Simulation summary

| Formula | Symmetry | System | Theory | Remark | Result |
|---|---|---|---|---|---|
| Ti2InAl3 | Cmmm | - | PBEsol | without LO-TO splitting | highest-frequency Γ mode without LO–TO splitting 338 1/cm |
| Cs2VI3F | Immm, orthorhombic | +2% uniaxial strain along [010] | HSE06 | without LO-TO splitting | highest-frequency Γ mode without LO–TO splitting 254 1/cm |
| CuIr2Sn2 | C2/m, monoclinic | - | PBEsol | - | atomic volume 17.5 A^3/atom |
| Cs3Rb2CuSb2 | R-3m, rhombohedral | +3% shear strain between [0001] and [11-20] | PET-OMAD-S (machine-learned potential) | - | elastic strain energy 0.790 meV/atom; shear stress 0.216 GPa |
| F | P6_3/m, hexagonal | at 4 GPa | HSE06+D3 | doubtful: two programs disagree under rVV10 | atomic volume 12.8 A^3/atom |
| PdInSb | Fmmm | - | MACE-MPA-0 (machine-learned potential) | - | E_f -0.30 eV/atom |
| Ag2Zn2In2Se3S3 | P1 | - | r2SCANh | - | enthalpy of mixing ΔH_mix from the Cm end members AgZnInS3 and AgZnInSe3 3.863 meV/atom |
| Ag4Si | I-42m, tetragonal | - | r²SCAN | - | density of states within about 0.2 eV of the Fermi energy 0.111 states/eV per atom; ħω_p (directional average) 3.181 eV; Drude plasma frequency for light polarized in the basal plane 3.002 eV; bare c-axis plasma frequency ωp,c 3.513 eV; directionally averaged resistivity–mean free path product 42.71 10⁻¹⁶ Ω m²; basal-plane ρλ 46.35 10⁻¹⁶ Ω m² |
| MgHg2S3 | P3m1, trigonal | - | PBEsol | - | wavenumber of the lowest-lying optical phonon at the Brillouin zone centre (negative if imaginary) 19.12 1/cm |
| ordered W0.8Mo0.2 | C2/m, monoclinic | - | r²SCAN | - | calculated electronic band gap 0.00 eV |
| MgScTiCSn | Pmmm, orthorhombic | +0.75% uniaxial strain along [010] | HSE03 | - | calculated electronic band gap 0.00 eV |
| NbTi3Ge2 | I4mm | - | PBEsol | - | atomic volume 15.9 A^3/atom |
| ZrTaAlC | P6_3mc, hexagonal | - | HSE06 | doubtful: it includes the strain energy of another functional's geometry | E_f -0.75 eV/atom |
| Be5Ti | P6/mmm, hexagonal | - | HSE06 | - | calculated electronic band gap 0.00 eV |
| KBrCl2 | R-3m, rhombohedral | - | PBEsol | - | Debye temperature derived from elastic moduli 136.3 K |
| Fe2CoSn | F-43m | - | revTPSS | - | E_f -0.08 eV/atom |